First-principles data

cubic HfIrCuAl(110) slab [F-43m], 4.4 Å slab
functional: DFT-r2SCAN
density of states within about 0.2 eV of the Fermi level: 0.924 states/eV per atom

ZrNbCGe [P-3m1]
functional: rev-vdW-DF2
density of states within about 0.2 eV of the Fermi level: 0.379 states/eV per atom

Pt3Cu4 [I4/mmm], (001) surface, 12.1 Å film
functional: DFT-r2SCAN
density of states within about 0.2 eV of the Fermi level: 0.580 states/eV per atom

monoclinic V10Mo(001) slab [C2/m], 5.6 Å slab
functional: DFT-PBEsol
density of states within about 0.2 eV of the Fermi level: 1.408 states/eV per atom

tetragonal Ca6AuAg(100) slab [I4/mmm], 13.0 Å slab
functional: DFT-r2SCAN
density of states within about 0.2 eV of the Fermi level: 0.882 states/eV per atom

Ta2VFe [Fm-3m], (110) surface, 8.7 Å film
functional: HISS
density of states within about 0.2 eV of the Fermi level: 0.558 states/eV per atom

tetragonal Rh2NiAl3 [P4/mmm]
functional: MS-B86bl
density of states within about 0.2 eV of the Fermi level: 0.400 states/eV per atom

orthorhombic Ti2VSi3(010) slab [Amm2], 5.6 Å slab
functional: DFT-PBEsol
density of states within about 0.2 eV of the Fermi level: 0.771 states/eV per atom

InSn3Bi [P21/m], (001) surface, 8.7 Å film
functional: HSE12s+SOC
density of states within about 0.2 eV of the Fermi level: 0.533 states/eV per atom

orthorhombic Sr2Pd3(110) slab [Cmce], 9.7 Å slab
functional: DFT-r2SCAN
density of states within about 0.2 eV of the Fermi level: 0.366 states/eV per atom

RhPt2Pd8 [C2/m], (110) surface, 11.2 Å film
functional: BEEF-vdW
density of states within about 0.2 eV of the Fermi level: 2.072 states/eV per atom

CaScSb [I4/mmm]
functional: DFT-PBEsol
density of states within about 0.2 eV of the Fermi level: 1.190 states/eV per atom

WMoGe4 [Cmmm]
functional: DFT-r2SCAN
density of states within about 0.2 eV of the Fermi level: 0.180 states/eV per atom

rhombohedral vanadium aluminum carbide (V2AlC) [R3m]
functional: DFT-HSE06
density of states within about 0.2 eV of the Fermi level: 0.425 states/eV per atom
mean Fermi velocity: 4.191 10⁵ m/s

tetragonal Ti3FeRh2 [P4/mmm]
functional: rMS-RPBEl
density of states within about 0.2 eV of the Fermi level: 0.806 states/eV per atom

Ta10Nb, (001) film, ≈7-Å-thick layer, film plane {510} in the underlying cubic frame, outermost Ta exchanged for Ti
functional: DFT-HSE06
density of states within about 0.2 eV of the Fermi level: 0.858 states/eV per atom

orthorhombic Hf2PdSi2(100) slab [Immm], 7.6 Å slab
functional: DFT-PBEsol
density of states within about 0.2 eV of the Fermi level: 0.789 states/eV per atom

tetragonal ScHfRhZn [P4mm]
functional: optPBE-vdW
density of states within about 0.2 eV of the Fermi level: 0.810 states/eV per atom
mean Fermi velocity: 3.165 10⁵ m/s

MgHfBi, (100) film, t_film ≈ 11 Å, surface ∥ parent {110}_tet, Al replacing the outermost Mg
functional: DFT-PBEsol
density of states within about 0.2 eV of the Fermi level: 0.486 states/eV per atom

half-Heusler HfRuSb(110) slab, 8.8 Å slab
functional: DFT-HSE06
density of states within about 0.2 eV of the Fermi level: 0.687 states/eV per atom

tetragonal TiMoSn [I4/mmm]
functional: DFT (LDA)
density of states within about 0.2 eV of the Fermi level: 0.782 states/eV per atom

MgInSnBi, (110) film, about 7 Å thick (on the ordered crystal's own axes)
functional: vdW-DF3-opt1
density of states within about 0.2 eV of the Fermi level: 0.558 states/eV per atom

trigonal Ta2Mo(11-20) slab [P-3m1], 9.1 Å slab
functional: DFT (LDA)
density of states within about 0.2 eV of the Fermi level: 0.965 states/eV per atom

BaCa2Mg2Sn2 [R-3m], (10-11) surface, 13.0 Å film
functional: DFT-HSE06
density of states within about 0.2 eV of the Fermi level: 0.393 states/eV per atom

tetragonal Y3CuZn2 [P4/mmm]
functional: DFT-PBEsol
density of states within about 0.2 eV of the Fermi level: 0.974 states/eV per atom
shear modulus (Hill average): 34.32 GPa
Young's modulus (Hill average): 88.50 GPa
elastic constant C11: 105.6 GPa
elastic constant C12: 55.07 GPa
elastic constant C13: 51.56 GPa

SrIrCoSi2 [I-4m2], (100) surface, 4.0 Å film
functional: DFT-r2SCAN
density of states within about 0.2 eV of the Fermi level: 0.867 states/eV per atom

tetragonal HfPtNiZn [I-4m2]
functional: mBEEF
density of states within about 0.2 eV of the Fermi level: 0.349 states/eV per atom
mean Fermi velocity: 2.693 10⁵ m/s

orthorhombic AuSnSb2(100) slab [Cmmm], 11.8 Å slab
functional: DFT-PBEsol
density of states within about 0.2 eV of the Fermi level: 0.501 states/eV per atom

SrAuZn3 [I4mm], (100) surface, 4.3 Å film
functional: DFT-HSE06
remark: doubtful
density of states within about 0.2 eV of the Fermi level: 0.294 states/eV per atom

Pd5Cu4 [I4/mmm], (101) surface, 13.4 Å film
functional: HSE03
density of states within about 0.2 eV of the Fermi level: 0.445 states/eV per atom

trigonal Ti2TaMo3(11-20) slab [P3m1], 9.1 Å slab
functional: DFT-HSE06
density of states within about 0.2 eV of the Fermi level: 0.799 states/eV per atom

orthorhombic SrCaPdGa(110) slab [Amm2], 10.7 Å slab
functional: r2SCAN+SOC
density of states within about 0.2 eV of the Fermi level: 0.643 states/eV per atom